Calculated properties

With r2SCAN, we obtain for TiFe2Pt3 (Pmmm) a volume per atom of 14.3 Å3/atom.

Calculations on BaSrZnF$_{6}$ (P-31c) with r2SCAN yield a density of states effective mass for electrons of 0.54 m_e, an effective density of states at the conduction band edge at room temperature of 1e+19 per cm³, an energy distance from the lowest conduction band to the next of 1.27 eV, a m$_{h}$* of 9.0 m_e, a valence band DOS mass of 18 m_e and an effective density of states at the valence band edge at room temperature of 1.9e+21 per cm³.

With r²SCAN+U, we obtain for Cr$_{4}$OF$_{11}$ (P1) a hole mass 3° off [1−10] of 4.2 m_e.

Calculations on Rb$_{2}$CuHgCl$_{6}$ (I4/mmm) with r²SCAN+U+rVV10 yield a mean Rb Bader volume of 29.0 Å³, a mean Cu Bader volume of 10.7 Å³, a mean Hg Bader volume of 19.6 Å³ and a mean Cl Bader volume of 29.9 Å³.